DFT results

SiI4 adsorbed on amorphous SiO2 with 4.1 OH per nm², coverage 0.69 per nm², intact by r²SCAN+rVV10 (remark: one small patch, and a learned potential made the glass; the surface is metastable, as it has a lower form) => shortest H···I hydrogen-bond distance (surface O-H donor) 2.63 Å, largest I-Si bond length change upon adsorption 0.027 Å